Ga2 S5 Sr2 in Pbca
functional: HSE06
theoretical band gap: 3.8 eV

SrMgCl4 in I41/a
functional: r²SCAN
theoretical band gap: 6.0 eV

BaCrF7 in P21/c
functional: HSE06
theoretical band gap: 0.1 eV

Ba1 Cu4 Fe1 La4 O13 in P4/m
functional: HSE06
theoretical band gap: 0.0 eV

Hf3 N1 Zn1 in Cmcm
functional: r²SCAN
theoretical band gap: 0.0 eV

ordered ZnSe0.25S0.75 in Pmn21
functional: HSE06
theoretical band gap: 3.2 eV

Fe2Ir in I4/mmm
functional: r²SCAN
theoretical band gap: 0.0 eV

Ga2 Ge4 O11 in P-1
functional: r2SCAN+rVV10
theoretical band gap: 2.6 eV

sodalite-type Sr4Al6O12Se
functional: HSE06
theoretical band gap: 4.1 eV

thallium(III) selenide in Cc
functional: HSE06
theoretical band gap: 1.3 eV

Al6 Cl24 Na1 Sb7 Te8 in P1
functional: HSE06
theoretical band gap: 2.0 eV

Sr3Ga2O6 in R-3
functional: HSE06
theoretical band gap: 4.5 eV